Simulation summary

Q: What does the study of a defect in HSE06 (with r2SCAN's lattice and size correction) give for a substitutional Ga impurity at the Ca site in CaO$_{7}$Ti$_{3}$ (space group Pnma, orthorhombic)?
A: The donor level below the CBM (HSE06) is 0.99 eV and the HSE06 trap depth of the deepest defect level, relative to the nearest band edge is 0.99 eV.

Q: What does the study of a defect in HSE06 (with r2SCAN+rVV10's lattice and size correction) give for a native Sb interstitial in NdSb$_{3}$Se$_{6}$ (space group P2$_{1}$/m, monoclinic) (remark: 4f levels left out)?
A: The donor level below the CBM (HSE06) is 0.48 eV, the HSE06 acceptor ionisation energy of the defect, measured from the top of the valence band is 0.66 eV and the HSE06 trap depth of the deepest defect level, relative to the nearest band edge is 0.48 eV.

Q: What does the study of a defect in HSE06 (with r2SCAN+rVV10's lattice and size correction) give for an interstitial Ni atom in O$_{8}$Pb$_{2}$Ti$_{3}$ (space group C2/m, monoclinic)?
A: The donor level below the CBM (HSE06) is 0.52 eV and the HSE06 trap depth of the deepest defect level, relative to the nearest band edge is 0.52 eV.

Task: estimate the the study of a defect in HSE06 (with r2SCAN's lattice and size correction) result for a substitutional Ru impurity at the In site in tetragonal indium(III) sulfide.
Answer: donor level below the CBM (HSE06) 1.43 eV, HSE06 acceptor ionisation energy of the defect, measured from the top of the valence band 1.27 eV and HSE06 trap depth of the deepest defect level, relative to the nearest band edge 0.60 eV